First-principles data

alpha-quartz SiO2 (P3221)
functional: GGA-PBE
a-axis lattice constant: 5.023 angstrom
unit-cell edge length c: 5.518 angstrom
ρ: 2.482 g/cm³
avg. NN distance r_NN: 1.636 angstrom
shortest bond length from Si to its first coordination sphere: 1.636 angstrom
d_max from Si to its first coordination shell: 1.639 angstrom
measured: a = 4.914, c = 5.405 Å (α-quartz), density = 2.65 g/cm³ (β-quartz (low-temperature, trigonal), 298 K)

Ru₁₁Mo (#25), uniaxial strain ∥ [100]: +1%
functional: GGA-PBE
a-axis lattice constant: 2.757 angstrom
b lattice parameter: 12.91 angstrom
unit-cell edge length c: 4.716 angstrom
ρ: 11.95 g/cm³
avg. NN distance r_NN: 2.658 angstrom
shortest bond length from Ru to its first coordination sphere: 2.644 angstrom

Ti2NbVO8 (Pmmm)
functional: GGA-PBEsol
a-axis lattice constant: 2.947 angstrom
b lattice parameter: 6.532 angstrom
unit-cell edge length c: 6.596 angstrom
ρ: 4.806 g/cm³
avg. NN distance r_NN: 1.962 angstrom
shortest bond length from O to its first coordination sphere: 1.951 angstrom

BaSrTi₂O₆ (#38), uniaxial strain ∥ [010]: -1.5%
functional: GGA-PBE
a-axis lattice constant: 3.958 angstrom
b lattice parameter: 7.800 angstrom
unit-cell edge length c: 8.424 angstrom
ρ: 5.320 g/cm³
avg. NN distance r_NN: 2.058 angstrom
shortest bond length from Ba to its first coordination sphere: 2.744 angstrom

ZrPtSe₄ (#13), -1% isotropic strain within the (100) plane
functional: PBE+D3(BJ)
a-axis lattice constant: 5.981 angstrom
b lattice parameter: 7.066 angstrom
unit-cell edge length c: 6.333 angstrom
ρ: 7.479 g/cm³
avg. NN distance r_NN: 2.565 angstrom
shortest bond length from Pt to its first coordination sphere: 2.524 angstrom

hcp Y (#194), uniaxial strain ∥ [112̄0]: -0.75%
functional: r²SCAN
a-axis lattice constant: 3.685 angstrom
unit-cell edge length c: 5.711 angstrom
ρ: 4.419 g/cm³
avg. NN distance r_NN: 3.555 angstrom
shortest bond length from Y to its first coordination sphere: 3.555 angstrom
d_max from Y to its first coordination shell: 3.685 angstrom
measured: unstrained Y (P63/mmc): density = 4.47 g/cm³; unstrained Y (hcp, P63/mmc): a = 3.65, c = 5.73 Å (298 K)

TiMoN₂ (#166)
functional: GGA-PBEsol
a-axis lattice constant: 2.973 angstrom
unit-cell edge length c: 14.98 angstrom
ρ: 7.462 g/cm³
avg. NN distance r_NN: 2.103 angstrom

ordered Si₁.₅Sn₀.₅C (#156)
functional: rev-vdW-DF2
a-axis lattice constant: 3.082 angstrom
unit-cell edge length c: 10.93 angstrom
ρ: 4.195 g/cm³
avg. NN distance r_NN: 2.035 angstrom
shortest bond length from C to its first coordination sphere: 1.871 angstrom
d_max from C to its first coordination shell: 1.921 angstrom

Fe2Co3Ni3 (P-4m2), +1% biaxial strain in the (001) plane
functional: DFT-LDA
a-axis lattice constant: 3.497 angstrom
unit-cell edge length c: 6.725 angstrom
ρ: 9.382 g/cm³
avg. NN distance r_NN: 2.418 angstrom
shortest bond length from Co to its first coordination sphere: 2.417 angstrom
d_max from Co to its first coordination shell: 2.473 angstrom

WSnSe₄ (#31)
functional: rev-vdW-DF2
a-axis lattice constant: 3.586 angstrom
b lattice parameter: 6.924 angstrom
unit-cell edge length c: 11.86 angstrom
ρ: 6.974 g/cm³
avg. NN distance r_NN: 2.553 angstrom
shortest bond length from Sn to its first coordination sphere: 2.715 angstrom

FeNiSi₂ (#31)
functional: GGA-PBEsol
a-axis lattice constant: 2.929 angstrom
b lattice parameter: 5.298 angstrom
unit-cell edge length c: 5.972 angstrom
ρ: 6.117 g/cm³
avg. NN distance r_NN: 2.268 angstrom
shortest bond length from Si to its first coordination sphere: 2.257 angstrom

AgSbTi₂O₆ (#146), -2.25% isotropic strain within the (0001) plane
functional: GGA-PBE
a-axis lattice constant: 5.092 angstrom
unit-cell edge length c: 17.85 angstrom
ρ: 5.237 g/cm³
avg. NN distance r_NN: 1.974 angstrom
shortest bond length from O to its first coordination sphere: 1.856 angstrom
d_max from O to its first coordination shell: 2.104 angstrom

MnVAs2 (P-3m1)
functional: GGA-PBEsol
a-axis lattice constant: 3.459 angstrom
unit-cell edge length c: 5.777 angstrom
ρ: 7.096 g/cm³
avg. NN distance r_NN: 2.448 angstrom

CoNiCuAl₃ (#63)
functional: r²SCAN
a-axis lattice constant: 4.134 angstrom
b lattice parameter: 8.449 angstrom
unit-cell edge length c: 8.364 angstrom
ρ: 5.959 g/cm³
avg. NN distance r_NN: 2.434 angstrom
shortest bond length from Co to its first coordination sphere: 2.412 angstrom

InGa₃Al₂N₆ (#8), +1.5% isotropic strain within the (001) plane
functional: DFT-LDA
a-axis lattice constant: 11.94 angstrom
b lattice parameter: 3.232 angstrom
unit-cell edge length c: 7.500 angstrom
ρ: 5.502 g/cm³
avg. NN distance r_NN: 1.925 angstrom
shortest bond length from In to its first coordination sphere: 2.089 angstrom

BaPbHfZrO₆ (#47), -1.5% isotropic strain within the (001) plane
functional: GGA-PBEsol
a-axis lattice constant: 4.090 angstrom
b lattice parameter: 5.937 angstrom
unit-cell edge length c: 5.782 angstrom
ρ: 8.400 g/cm³
avg. NN distance r_NN: 2.222 angstrom
shortest bond length from Pb to its first coordination sphere: 2.891 angstrom